DFT results

Formula; Space group; Theory; Remark; Density of states within about 0.4 eV of the Fermi level [states/eV per atom]
zirconium titanium telluride (ZrTi3Te8); No. 166; LDA; doubtful; 0.495